According to PBEsol, an isolated sheet of Ge₂CO₂ (ε_biax = -3% in plane) has an average nearest-neighbor distance of 1.818 Å, a thickness d from the bottommost to the topmost atom of 4.311 Å, a d_min(C–first shell) of 1.910 Å and a longest C bond length in the first coordination shell of 1.910 Å.
According to PBE, anatase HfO₂ (-3% equibiaxial strain in (001), other strain components zero) has an average nearest-neighbor distance of 2.012 Å, a d_min(O–first shell) of 2.012 Å and a longest O bond length in the first coordination shell of 2.123 Å.
At the PBE level, FeAs [Pnma] (fixed FeP cell) shows an average nearest-neighbor distance of 2.229 Å and an average As-site bond length (8 nearest neighbors) of 2.378 Å.
According to PBEsol, AlGa₃P₃As [Cm] (+3% equibiaxial strain in (010), other strain components zero) has an average nearest-neighbor distance of 2.410 Å, a d_min(Al–first shell) of 2.408 Å and a longest Al bond length in the first coordination shell of 2.509 Å.